Calculations on InIr4TlU4 [P4/m] (+1.5% biaxial strain in the (001) plane) with GGA-PBEsol yield a strain normal to the (001) plane of -1.906 %.
With r²SCAN, we obtain for CuPdV3 [I4mm] (-3% biaxial strain in the (001) plane) a strain normal to the (001) plane of 4.163 %.